Computed values

formula; symmetry; system; method; remark; result
loss of one H atom from adsorbed CH2CHCH2 to the Cu(111) surface, leaving CH2CCH2* and H*; -; -; rev-vdW-DF2; this method missed its lab check; ETS − EIS, with the adsorbed reactant as initial state 1.57 eV
Ru (0001), bare; -; "reaction Ru(tmm)(CO)3 → Ru(tmm)(CO)2* + CO* (Ru(tmm)(CO)3 = tricarbonyl(trimethylenemethane)ruthenium) at a full inhibitor layer of thiophene (bound by thiophene → C4H4S*; 2.5 per nm²), simulation cell cross-section 1.57 nm²"; r2SCAN+rVV10; not checked against measurements; ΔE_rxn (separated reactants → adsorbed products) -1.64 eV
β-Si3N4; P63/m; Si on N's site next to interstitial O, in its lowest form at each charge; DFT-r2SCAN; not checked against measurements; "relaxation volume (charge state -3, electron reservoir at the VBM) 10.9 Å^3; ΔV_rel (q = -3, EF = EC) 4.0 Å^3; linear strain dependence of the formation energy under in-plane biaxial tension on (001), defect charge -3, Fermi level pinned at the valence band edge -166 meV/%; dE_f/dε for uniaxial stress ∥ [100] (ε > 0 in tension, q = -3, EF = E_VBM, min. over orientations) -244 meV/%; upper limit over orientations of the formation energy vs. tensile strain slope, uniaxial stress along [100], charge -3, Fermi energy at the valence band edge 116 meV/%"
amorphous Si2N2O with 1.7 NH2, 3.4 OH and 3.4 NH per nm²; -; reaction N-H* + SiMe3(NMe2) → N-SiMe3* + HNMe2 (SiMe3(NMe2) = (dimethylamino)trimethylsilane), 1.18 nm² cell; HSE06-D3(BJ)//r2SCAN+rVV10; "r2SCAN+rVV10 missed its lab check on barriers; its edge-sharing tetrahedra may be unusually reactive; one patch of a glass that a learned potential made; the slab has a lower form"; "Ea from the adsorbed state 1.19 eV; transition-state energy relative to the separated reactants 0.34 eV"